DFT results

EuIrAl4Si2 (space group P4/mmm, #123) by r²SCAN → absorption cross section per unit volume of a small sphere in water from 400 to 700 nm 13 μm²/μm³, absorption cross section per unit volume of a small sphere in water from 700 to 1350 nm 5.5 μm²/μm³
Pt3Ge (space group C2/m, #12) by r²SCAN → absorption cross section per unit volume of a small sphere in water from 400 to 700 nm 10 μm²/μm³, absorption cross section per unit volume of a small sphere in water from 700 to 1350 nm 3.0 μm²/μm³
manganese mononitride (MnN) (space group P63/mmc, #194) by r²SCAN → absorption cross section per unit volume of a small sphere in water from 400 to 700 nm 17 μm²/μm³, absorption cross section per unit volume of a small sphere in water from 700 to 1350 nm 7.7 μm²/μm³
Ca4PdIn (space group C2/c, #15) by r²SCAN → absorption cross section per unit volume of a small sphere in water from 400 to 700 nm 44 μm²/μm³, absorption cross section per unit volume of a small sphere in water from 700 to 1350 nm 6.0 μm²/μm³